According to r2SCAN, In2AlPAs2 (space group Cm) has an average electron effective mass of 0.08 m_0.
According to r²SCAN+D3(BJ), InAlSe$_2$Te (space group Cm) (+0.8% (001) biaxial strain) has a lattice constant a of 6.976 angstrom, a lattice constant b of 3.890 angstrom, a length of lattice vector c of 9.693 angstrom, a calculated density of 5.396 g/cc, a mean nearest-neighbour distance of 2.609 angstrom and a minimum first-shell coordination distance d$_{min}$ of Te of 2.810 angstrom.
According to OFR2, TaV$_3$ (space group Fm$\bar{3}$m) has a density of states within about 0.2 eV of the Fermi energy of 1.745 states/eV per atom and a mean Fermi speed of 3.745 10⁵ m/s.
According to r²SCAN+rVV10, Pt4AgTiCu4 (space group Pmmm) has a density of states within about 0.2 eV of the Fermi energy of 0.481 states/eV per atom.